Computed values

1. MoSeTe [Imm2], S-for-Se substitution (SSe) (site 2 of 2), 1 in every 8 substituted: r²SCAN+rVV10 theoretical width of the largest electronic gap close to E_F 0.828 eV, theoretical HOMO-LUMO energy gap ΔE_HL 0.828 eV
2. Al2CaS2Se2 [Cccm], neutral Al interstitial (Al(i)), 56-atom supercell: DD-PBE0 theoretical width of the largest electronic gap close to E_F 1.972 eV, theoretical HOMO-LUMO energy gap ΔE_HL 1.853 eV, total spin magnetic moment of the cell 1 μ_B, max. atomic spin moment m_s 0.350 μ_B
3. ZnTe (zinc telluride) [P6422], Ca-for-Zn substitution (CaZn), 1 in every 12 substituted: RS-DDH theoretical width of the largest electronic gap close to E_F 0.992 eV, theoretical HOMO-LUMO energy gap ΔE_HL 0.992 eV; vs expt.: undoped ZnTe (phase not stated): band gap = 2.26 eV (300 K, direct; zincblende and wurtzite not distinguished)
4. PtS2O8 [C2/m], neutral Cu interstitial, 33-atom cell: HSE06+D3(BJ) theoretical width of the largest electronic gap close to E_F 2.570 eV, theoretical HOMO-LUMO energy gap ΔE_HL 2.570 eV, total spin magnetic moment of the cell 1 μ_B, max. atomic spin moment m_s 0.685 μ_B